Computed values

| Crystal | Symmetry | Method | Result |
|---|---|---|---|
| orthorhombic LiBiHgAl2Te3 | #25 | HSE06 with spin-orbit coupling | spin splitting at the bottom of the conduction band with the HSE06 hybrid functional 38 meV; linear spin-splitting coefficient at the conduction band minimum (HSE06) 2.65 eV Å; Rashba-like share of the spin pattern at the bottom of the conduction band (HSE06 hybrid functional) 16 %; uniaxial spin fraction at the CB edge (HSE06) 86 %; HSE06 overall share of conduction-band-edge spins along a single axis 81 %; ΔE_valley (VBM, HSE06) 0.000 meV |
| rhombohedral Bi2PTeI | #160 | HSE06 with spin-orbit coupling | spin splitting at the bottom of the conduction band with the HSE06 hybrid functional 376 meV; HSE06 band-gap energy (SOC included) 0.11 eV; valence-band-edge spin splitting calculated with HSE06 191 meV; offset of the smallest direct gap above the band gap from the HSE06 hybrid functional with spin-orbit interaction 0.01 eV; ΔE_valley (VBM, HSE06) 0.000 meV |